Simulation summary

## native oxide of Co metal (wurtzite CoO(0001) model, 5.7 bridging OH groups per nm²), reaction O-H* + HfCl4 → O-HfCl3* + HCl at a full inhibitor layer of aniline (bound by aniline + OH* → C6H6N* + H2O; 3.6 per nm²), 1.40 nm² cell, gas at 10 Pa
transition-state theory on r2SCAN+rVV10 results
remark: not checked against measurements; a higher saddle may lie on the way; from a constrained structure, not a true saddle; the rate leaves out the wait in a deeper state, so may be far too fast; with estimated vibrations
log10 of the site-normalised net rate (s⁻¹) at 150 °C, parallel reactions not considered: 2.0
log10 of the site-normalised net rate (s⁻¹) at 250 °C, parallel reactions not considered: 3.8
log10 of the site-normalised net rate (s⁻¹) at 350 °C, parallel reactions not considered: 4.1

## an isolated pair of neutral Be and Al atoms, lowest electronic state found, positive if the Al end is positive
scalar-relativistic r2SCAN results
dipole moment at a separation of 0.25 Å: -1.39 D
dipole moment at a separation of 0.3 Å: -1.03 D
dipole moment at a separation of 0.35 Å: -0.62 D
dipole moment at a separation of 0.4 Å: -0.35 D
dipole moment at a separation of 0.45 Å: -0.10 D
dipole moment at a separation of 0.5 Å: 0.08 D

## gas-phase reaction Pd(allyl)2 → Pd(allyl) + allyl
ωB97M(2)//PBE0-D3(BJ) results
remark: not checked against measurements
bond dissociation enthalpy at 298 K: 321.7 kJ/mol

## InGaZnO4 in P2/m, W on In's site next to a vacancy of Ga, Ga and Zn ordered in rows, charge +2, spin 1, on the In site with 6 O at a mean 2.19 Å, about C1 symmetry, nucleus: O with 2 Ga at 1.89 to 2.17 Å and 2 Zn at 1.98 to 1.99 Å, 4.27 Å from the atom with the most spin
DD-PBE0 on HSE06 geometries results
isotropic ¹⁷O HFCC: -10.4 MHz
anisotropic part b of the ¹⁷O hyperfine interaction (A∥ = a$_{iso}$ + 2b): -6.22 MHz
integrated spin magnetization in the atom's Voronoi volume: 0.070 electrons

## bare TiN(100) slab, tetrakis(dimethylamido)zirconium adsorbed on a full inhibitor layer of acetic acid (bound by AcOH → C2H3O2* + ½ H2; 5.6 per nm²), 1.78 nm² cell
transition-state theory on optB88-vdW//r2SCAN+rVV10 results
remark: not checked against measurements; its electronic state is in doubt; with estimated vibrations
log10(k$_{des}$/s⁻¹) for molecular desorption at 150 °C: 12.2

## gas-phase dissociative ionization e⁻ + AlH2(SMe) → AlH(SMe)⁺ + H + 2 e⁻
B2GP-PLYP-D3(BJ)//ωB97X-D3(BJ) results
remark: not checked against measurements
thermodynamic threshold energy at 0 K: 10.34 eV

## gas-phase negative ion formation via e⁻ + HfH$_{2}$Cl → HfH$_{2}$ + Cl⁻
r2SCAN-D4//ωB97X-D3(BJ) results
remark: not checked against measurements
thermodynamic threshold energy at 0 K: 1.98 eV

## restructured pre-fluorinated m-HfO$_{2}$($\bar{1}$11) carrying F, after O-to-F exchange of 2.3 O nm⁻² at 2 F per O removed, reaction O(surface) + F2(g) → 2 F(surface) + 1/2 O2(g), 1.31 nm² cell
rev-vdW-DF2//r2SCAN+rVV10 results
remark: not checked against measurements; a rebuilt layer, which a real surface needn't reach
coverage-averaged reaction energy, 0 → this coverage: -4.22 eV

## shorted metal-ferroelectric-metal structure of Pca2_1 Hf$_{0.5}$Zr$_{0.5}$O$_{2}$(111) with Ru(0001) as top and bottom electrodes, 6 cation planes thick, ordered alloy, hcp Ru strained to fit the film, abrupt single-domain model, polarization counted from cubic fluorite, with 1 O added for each outermost cation at its top interface, polarized toward the top interface
HSE06 band edges on the r2SCAN+rVV10 line-up results
remark: this method missed its lab check
φ$_{Bn}$ at the interface where P points from the electrode into the film: 2.30 eV
φ$_{Bn}$ at the interface where P points from the film into the electrode: 3.07 eV
p-type Schottky barrier with polarisation pointing away from the interface: 3.46 eV
Schottky barrier for holes Φ$_{Bp}$ (P toward the contact): 2.69 eV

## *SiH$_{2}$ → *SiH + *H on NiSi$_{2}$(111) (Si-terminated)
rev-vdW-DF2 results
breaking Si-H bond distance at the TS: 1.98 Å
TS imaginary mode frequency with a frozen slab (absolute value): 767 cm-1
net Bader charge of the adsorbate at the transition state: -0.15 e
zero-point energy correction to the forward activation energy: -0.09 eV

## methylated amorphous SiO$_{2}$ with 2.8 × 10¹⁴ Si-CH$_{3}$/cm² and 1.4 × 10¹⁴ OH/cm² (SiOCH model), reaction Ru(C6H6)(chd) → Ru(C6H6)* + chd (with further changes of bonds; Ru(C6H6)(chd) = (benzene)(1,3-cyclohexadiene)ruthenium), 1.45 nm² cell, gas at 10 Pa
transition-state theory on ωB97M-V//r2SCAN+rVV10 results
remark: r2SCAN+rVV10 missed its lab check on sticking probabilities; a lower path may exist; one patch of a glass that a learned potential made; other bonds change too; the adsorbed product is no minimum; the slab may have a lower form; with estimated vibrations
log10 of the site-normalised net rate (s⁻¹) at 150 °C, parallel reactions not considered: -19.6
log10 of the site-normalised net rate (s⁻¹) at 250 °C, parallel reactions not considered: -16.4
log10 of the site-normalised net rate (s⁻¹) at 350 °C, parallel reactions not considered: -14.1
log10 of the site-normalised net rate (s⁻¹) at 450 °C, parallel reactions not considered: -12.5

## gaseous Pt(OH)⁺, triplet, cation of: hydroxoplatinum
ωB97X-D3(BJ) results
Pt–O separation: 1.834 Å

## freestanding anatase (I41/amd) TiO$_{2}$ (112) slab with 6 cation layers, with 1 H2O taken up on each face per 29 Å² cell
r2SCAN+rVV10 results
remark: not checked against measurements; sensitive to the arrangement of H; the k-mesh can miss a band edge
mean electron affinity χ of the two faces, referenced to the bulk conduction band minimum: 4.80 eV

## SiF$_{3}$_ads → SiF$_{2}$_ads + F_ads on silicon-terminated tetragonal WSi$_{2}$(112)
rev-vdW-DF2 results
remark: this method missed its lab check; the saddle has no imaginary mode on a rigid slab
forward barrier E$_{a}$,fwd, referenced to the adsorbed reactant: 0.39 eV

## hafnon (HfSiO$_{4}$), Cu-for-Hf substitution (CuHf), in its lowest form at each charge
DD-r2SCAN results
remark: not checked against measurements
double acceptor level (-/2-) above E$_{v}$: 2.20 eV
d(E$_{T}$ − E$_{V}$)/dp, -1/-2 level: 21 meV/GPa
d[E$_{C}$ − ε(-1/-2)]/dP: 3 meV/GPa

## gas-phase ion-pair formation e⁻ + AlCl(NEt2) → AlCl⁻ + NEt2⁺ (rearranged) + e⁻
ωB97M-V//ωB97X-D3(BJ) results
remark: not checked against measurements
thermodynamic threshold energy at 0 K: 6.73 eV